{"compound": "monoclinic CrVMgO₄", "space_group": "C2/c, monoclinic", "method": "PBE+U", "energy of formation [eV/atom]": -2.68}
{"compound": "Ag2ZnSiSe4", "space_group": "I-4", "system": "+2% uniaxial strain along [100], other dimensions held", "method": "PBE0@PBE", "calculated smallest direct gap [eV]": 2.368}
{"compound": "In2Al3N5", "space_group": "R-3m", "system": "+2.4% biaxial strain in the (0001) plane", "method": "DFT (r2SCAN)", "mean electron mass [m_e]": 0.21}
{"compound": "cinnabar HgTe", "space_group": "P3121", "method": "revPBE", "bulk modulus [GPa]": 23, "expt.": "HgTe (4-coordinated): bulk modulus 42.3 GPa"}